Calculations on the *Si(CH3)3(OC(CH3)(CHC(CH3)(O))) → *acac + *Si(CH3)3 step on platinum (111) (acac: acetylacetonate) with r²SCAN+rVV10//rev-vdW-DF2 (remark: the same calculation in rev-vdW-DF2 missed its lab check) yield an ETS − EIS, with the adsorbed reactant as initial state of 1.22 eV and a transition-state energy relative to the gas-phase reactant of -1.10 eV.